* bare α-quartz SiO2(0001), closed by siloxane bridges, reaction SiH(NMe2)3 → SiH(NMe2)2* + NMe2* (dissociative adsorption), 1.44 nm² cell: r²SCAN+rVV10 (remark: another bond may react more easily; may be largely strain) d_Si–O (newly formed bond, final state) 1.67 angstrom, d_N–Si (newly formed bond, final state) 1.71 angstrom
* dissociation step H2(a) → 2 H(a) over Ir(211) with a Cp ligand density of 2.2 nm⁻², supercell area of 1.82 nm²: harmonic transition-state theory on RPBE//rev-vdW-DF2 (remark: it may split as it lands; the saddle is mainly another motion than the bond's breaking) decadic logarithm of the forward rate coefficient in s⁻¹ at 200 °C 9.9, decadic logarithm of the forward rate coefficient in s⁻¹ at 300 °C 10.3, decadic logarithm of the forward rate coefficient in s⁻¹ at 400 °C 10.5
* ordered Hf0.5Zr0.5O2 in Pc, Sc–N complex (Sc(Hf)–N(O)), polar orthorhombic phase, Hf and Zr in alternate (001) planes, charge +1, spin 1/2, on the O site with 2 Hf and 1 Zr at a mean 2.11 Å, about C1 symmetry, nucleus: Hf with 7 O at 2.08 to 2.29 Å, 3.1 Å from the atom with the most spin: HSE (remark: the isotropic part lacks core polarization) isotropic component of the ¹⁷⁷Hf hyperfine tensor 25.6 MHz, ¹⁷⁷Hf anisotropic hyperfine parameter b (A∥ = a + 2b) 2.42 MHz
* Si2CN4 in Aea2, Er on Si's site: DD-RSH-CAM Er–N nearest-neighbour bond length for charge +3 2.28 angstrom, off-center displacement of Er (charge state +3) 2.05 angstrom, Er–N nearest-neighbour bond length for charge +2 2.28 angstrom, off-center displacement of Er (charge state +2) 1.97 angstrom, Er–N nearest-neighbour bond length for charge 0 2.14 angstrom, off-center displacement of Er (charge state 0) 0.53 angstrom
* amorphous In-Ga-Zn oxide (In:Ga:Zn = 2:3:1), O atom (bonded to 2 In and 2 Zn; 2.82 Å from the defect) at an O vacancy (charge 0; the missing O was bonded to 2 Ga and 1 Zn; nearest metals Ga at 1.5 Å, Zn at 1.8 Å, In at 2.5 Å, Ga at 3.0 Å and Zn at 3.2 Å): r²SCAN (remark: such values missed their lab check; a learned potential made the glass) ¹⁷O NMR quadrupolar coupling parameter C_Q 4.63 MHz, quadrupole asymmetry parameter η 0.35
* HfB2 in P6/mmm, Cr at the Hf position (Cr(Hf)), chemical-potential range limited by precipitation of the pure elements or by vacancies forming spontaneously, without other compounds as competing phases: optB86b-vdW on r²SCAN geometries (remark: not checked against measurements; may not be converged with the cell's size) solution energy of Cr under Hf-rich conditions, relative to bulk Cr 3.30 eV, solution energy of Cr under B-rich conditions, relative to bulk Cr 0.18 eV
* NiSi in Pnma, V_Ni–Br complex, 5 Ni and 3 Si neighbouring Br, after migration of one Si from its own sublattice to that of Ni, energy to create the vacancy included, Br supplied by Br2 gas, Ni removed to a pure Ni reservoir: r²SCAN (remark: not checked against measurements) energy of solution ΔE_sol (ZPE not included) 5.55 eV, E_sol (with ZPE) 5.57 eV
* Pca2_1 Hf0.5Zr0.5O2(111) ferroelectric capacitor with Pt(111) electrodes under short-circuit boundary conditions, 6 cation planes thick, ordered alloy, fcc Pt strained to fit the film, abrupt single-domain model, polarization counted from cubic fluorite, with La in place of all the outermost cations and 1/2 O removed for each outermost cation at its top interface, polarized away from the top interface: r²SCAN+rVV10 (remark: not checked against measurements) out-of-plane internal field E_int in the film (positive if parallel to the polarization) -6.8 MV/cm
* monoclinic HfO2, Zr–F complex (Zr(Hf)–F(O)), charge -1, on the O site with 3 Hf at 2.04 to 2.14 Å, atom: Zr with 6 O at 2.10 to 2.30 Å and 1 F at 2.26 Å, part of the defect: PBEsol ΔSCF on r²SCAN geometries (remark: such values missed their lab check, which had only other elements; less sure, as charge may have moved towards the hole) Zr 3d core-level binding energy shift relative to substitutional Zr on the Hf site in charge state 0 -2.00 eV
* wurtzite AlN in P63mc, Pt at the Al position (Pt(Al)), total magnetic moment 1 μB for q = +2 and 2 μB for q = +1: DD-r²SCAN (+1/+2) CTL above the VBM 1.03 eV, (+1/+2) CTL below the CBM 5.62 eV
* bixbyite Dy2O3, Sr at the Dy position (Sr(Dy)), site 8a, first coordination shell 6 × O, average site–O distance 2.28 Å: r²SCAN Sr–O nearest-neighbour bond length for charge 0 2.42 angstrom, off-center displacement of Sr (charge state 0) 0.04 angstrom
* gaseous NiMe2(cod), name: (1,5-cyclooctadiene)dimethylnickel: PBE0-D3(BJ)//ωB97X-D3(BJ) (remark: not checked against measurements; the double hybrid and the other functionals disagree) vertical ionization potential 6.67 eV, adiabatic electron affinity (EA_a) 0.57 eV
* rhombohedral Bi2Se3 in R-3m, Au on Bi's site: HSE (remark: spin-orbit coupling matters here, and is left out; less sure for a partly filled d or f shell; a charge may not be stable; this method missed its lab check) (-2/+2) CTL above the VBM 0.30 eV, (-2/+2) CTL below the CBM 0.54 eV
* bare Cu(111), surface Cu atom (bonded to 9 Cu, and to W of the adsorbate; 0.1 Å above the adsorbate-free surface's top heavy atom; one of 3 alike) beside the adsorbed product of the step WCl4* → WCl3* + Cl* (earlier: WCl5 dissociates at its bond to Cl), coverage 1.14 per nm²: r²SCAN ΔSCF on r²SCAN+rVV10 geometries (remark: its lab check passed, but had no case like this; the product may have lower forms) Cu 2p3/2 core-level binding energy relative to E_F (calibrated against one experimental peak) 932.59 eV, Cu 2p3/2 chemical shift referenced to the substrate's own Cu 2p3/2 line -0.21 eV, initial-state component of the Cu 2p3/2 binding energy shift with respect to the substrate line -0.30 eV, final-state (screening) contribution to the Cu 2p3/2 binding energy shift from the substrate line 0.09 eV
* a free-standing (001) film of 6 cation layers cut from monoclinic (P21/c) Hf0.5Zr0.5O2, Hf and Zr in alternate planes, 2×1 cell, bare, doped with 1 Si for Hf per 53 Å² cell, dopants in the middle layers: LDA on r²SCAN+rVV10 geometries (remark: not checked against measurements) solution energy with α-cristobalite consumed and monoclinic HfO2 released 1.250 eV per Si
* amorphous In-Zn mixed oxide with a molar In-to-Zn ratio of 1:1, O atom (bonded to 2 In and 2 Zn; to 1 In and 2 Zn without the defect; 3.69 Å from the defect) at interstitial H (charge +1; as a hydroxyl; nearest metals In at 2.6 Å, Zn at 2.6 Å, In at 2.6 Å, In at 2.7 Å and In at 3.2 Å): HSE06 on r²SCAN geometries (remark: such values missed their lab check; a learned potential made the glass) ¹⁷O NMR quadrupolar coupling parameter C_Q -2.34 MHz
* amorphous In-Ga mixed oxide with a molar In-to-Ga ratio of 1:2, O atom (bonded to 2 In and 1 Ga at 1.84 to 2.12 Å), sample 4, generated by quenching, no defect introduced: r²SCAN with semicore states (remark: such values missed their lab check; a learned potential made the glass) ¹⁷O NMR quadrupolar coupling parameter C_Q 5.82 MHz
* La in place of Hf at the 180° domain wall on (010) in polar orthorhombic (Pca21) HfO2, with the tetragonal pattern kept and the polar layers in register, at -2% biaxial strain across the polar axis, charge -1, defect at (0, 0, 0) of the non-polar parent's cell, one defect per 52 Å² of wall: LDA on r²SCAN+rVV10 geometries (remark: not checked against measurements; uncorrected for its images' field, which can attract the wall) absolute energy difference between the two domains 0.001 eV
* Ti diffusion in bulk Ru: r²SCAN+rVV10 (remark: the same calculation in r2SCAN missed its lab check) E_m of the substitutional Ti–Ru vacancy pair 2.35 eV
* SiO2 on strained Si0.5Ge0.5(001), lattice-matched in-plane to Si, Si dangling bond (backed by two Si and one Ge, a centre of the Pb family) near the interface, 0.9 Å into the Si0.5Ge0.5 from interface 1, total charge 0, reaction: Si-H + H′2 → Si-H′ + HH′: RPBE (remark: one path at one site in one model; the same calculation in HSE06 missed its lab check) initial state (IS) energy with the noninteracting neutral passivated defect and H2 gas molecule as the reference 0.35 eV, energy at the top of the reaction barrier, taking the isolated uncharged passivated site plus H2 in vacuum as zero 2.74 eV
* cubic Sc2O3 in Ia-3, N at the O position (N(O)), charge +2, C1 symmetry, atom: the defect's N, with 1 O and 3 Sc as neighbours: r²SCAN highest single-atom vibrational wavenumber with all other atoms frozen 790 cm^-1, Einstein wavenumber along the intermediate principal axis (all other atoms fixed) 495 cm^-1, lowest principal Einstein frequency of the atom with the rest of the lattice held fixed 232 cm^-1
* near-surface N diffusion into the Si-terminated NbSi2(10-12) slab, 1.0 × 10¹⁴ N atoms/cm², from the preferred adsorption site to the preferred site up to 2.15 Å below the surface: RPBE + harmonic transition-state theory on rescaled rev-vdW-DF2 geometries and vibrations (remark: not checked against measurements) log10 k (k in s⁻¹) at 200 °C -7.1, log10 k (k in s⁻¹) at 300 °C -3.5, log10 k (k in s⁻¹) at 400 °C -1.1
* amorphous Ga-Zn mixed oxide with a molar Ga-to-Zn ratio of 2:1, Zn atom (with a share of the trapped electrons; neighbours O at 1.90, 2.01 and 2.46 Å; nearest metal Ga at 2.36 Å; 2.55 Å from the defect) at interstitial H (charge -1; as a hydroxyl; nearest metals Ga at 2.4 Å, Zn at 2.5 Å, Zn at 2.6 Å, Zn at 2.6 Å and Ga at 2.7 Å): r²SCAN (remark: a learned potential made the glass; metals trap two of the electrons; includes a lasting rearrangement of the glass) increase in s-electron count within the atomic sphere relative to the same atom without the defect 0.10
* (0001) surface of β-Si3N4 with NH2 and NH coverages of 6.0 and 6.0 nm⁻², C atom (in C12H29N3Ta; bonded to 3 H and C; one of 7 alike) of the adsorbed product of the step N-H* + Ta(NtBu)(NEt2)3 → N-Ta(NtBu)(NEt2)2* + HNEt2, adsorbed at a surface density of 0.67 × 10¹⁴ per cm²: r²SCAN on r²SCAN+rVV10 geometries (remark: the product may have lower forms) initial-state Bader charge of C (no core hole) 0.01 e, Bader charge on C in the core-hole state, including the charge of the hole -1.11 e, Bader electron gain ΔN of the adsorbate in response to core ionization (overestimates the transferred charge) 0.10, CLS_max − CLS_min for C 1s over like atoms (initial state) 0.35 eV
* regular As–As bond with 2 extra F near the interface of As-terminated In0.5Ga0.5As(001) capped by Al2O3, distance from interface 1 1.2 Å, within In0.5Ga0.5As, upper (001) face ending in As and adjoining Al2O3: TASK (remark: one site in one model; a metastable level in HSE06; the passivant doesn't stay bonded at the defect; includes a wider rearrangement of the stack; the same calculation in HSE06 missed its lab check) Fermi level position above the In0.5Ga0.5As VBM where the stable charge state changes between +2 and +1 0.50 eV
* amorphous InGaZnO4 with a low mass density of 5.53 g cm⁻³, O atom (neighbours Ga at 1.84 Å (which has 4 O), Zn at 1.96 Å (4 O), In at 2.16 Å (5 O), Zn at 2.18 Å (5 O)), pristine structure from quench run 6, 1 eV line broadening, absolute energy scale set by the measured peak of ZnO: r²SCAN with half a core hole (remark: not checked against measurements; a learned potential made the glass) X-ray absorption cross-section σ at O K-edge peak 1 of 2 1.47 Mb, peak absorption cross section at the oxygen K edge (2nd peak out of 2) 0.56 Mb
* an S vacancy with added 2 F near the interface of amorphous HfO2 on monolayer MoS2, 1.5 Å into the monolayer MoS2 from interface 1: r²SCAN+rVV10 (remark: one site in one model; a metastable level in HSE06; the defect moves or rebonds away from this site; includes a wider rearrangement of the stack; involves a charge at which the stack's own anions bond to each other; the same calculation in HSE06 missed its lab check) (+2/+1) charge transition level above the VBM of monolayer MoS2 0.73 eV
* In2O3 in Ia-3, bixbyite-type structure, in shear on (011) along [100], other stresses relaxed: GGA-PBEsol true shear stress at a shear strain of 1.4% 0.84 GPa, true shear stress at a shear strain of 3.5% 2.11 GPa, true shear stress at a shear strain of 7% 4.18 GPa, true shear stress at a shear strain of 10.5% 6.20 GPa, true shear stress at a shear strain of 14% 8.11 GPa, true shear stress at a shear strain of 17.5% 9.86 GPa
* ZnO(10-10) (wurtzite), hydroxylated, with 3.0 terminal OH/nm², 3.0 bridging OH/nm² and 3.0 H2O/nm², surface O atom (bonded to H and Zn, and to Hf of the adsorbate; accepting an H bond from O; 0.1 Å above the adsorbate-free surface's top heavy atom) beside the adsorbed product of the step O-H* + Hf(NMe2)4 → O-Hf(NMe2)3* + HNMe2, adsorbed at a surface density of 0.75 × 10¹⁴ per cm²: HSE06 ΔSCF on r²SCAN+rVV10 geometries (remark: its lab check passed, but had no case like this; the product may have lower forms) O 1s core ionization energy (relative to the vacuum level of the surface with no adsorbate, calibrated using one experimental peak) 536.70 eV, O 1s chemical shift referenced to the substrate's own O 1s line 1.75 eV
* Pd at the Mo/TiN coincidence phase boundary, (110) plane of Mo against the Ti-terminated (111) plane of TiN, area per solute 0.98 nm², supercell with 14:13 surface cells, rotation angle 0.8°, in-plane strains in TiN of 0.2% and -2.7%: r²SCAN (remark: this method missed its lab check; an idealized interface, with no sites tried inside the TiN) Δ(2γ_int) per solute atom in the Rice-Wang model, solute on the TiN fracture surface (negative = embrittling) -0.82 eV, change in work of separation per unit area, solute on the TiN fracture surface -0.13 J m⁻²
* bare MgO(100), ordered monolayer of the phosphonic acid C6H7O3P (R-PO(OH)2 → RPO3H* + H*, R = phenyl, H* on a surface anion): rev-vdW-DF2 (remark: this kind of calculation missed its lab check; at one density or more, protons moved, so the layer isn't quite the equation's product; at one density or more, the molecules pull a cation off the surface, and may etch it) grafting density σ with minimum energy per molecule (σ = 3.25, 3.79 or 4.55) 4.55 molecules/nm²
* anatase TiO2(001) with a terminal hydroxyl coverage of 4.7 OH/nm², reaction O-H* + O-Ti(OtBu)3* → (O)2Ti(OtBu)2* + tBuOH (later ligand exchange; following O-H* + Ti(OtBu)4 → O-Ti(OtBu)3* + tBuOH; the grafted Ti is bonded to one O and one OH of the surface), 1.28 nm² supercell: r²SCAN+rVV10 (remark: this method missed its lab check on barriers) ΔE‡ 0.19 eV, reverse activation energy from the adsorbed products 0.03 eV